Crystal, Space group, Functional, ΔHf [eV/atom], experiment
ErAgSn, P63mc, PBE, -0.57, -
trigonal YCuSe₂, No. 156, r2SCANh, -1.49, -
rhombohedral BiOCl, No. 166, r2SCAN+rVV10, -1.34, BiOCl (P4/nmm): formation enthalpy -371 kJ/mol (298 K)
cubic Cs₃VS₄, No. 217, PBE, -1.17, -
K2PdF4, I4/mmm, r²SCAN, -2.35, -
tetragonal CsMn₂SbO, No. 107, r2SCAN+rVV10, -0.88, -
Ba2Ag, Fm-3m, r²SCAN, -0.11, -
orthorhombic TlCuO₂, No. 63, r2SCAN+rVV10, -0.68, -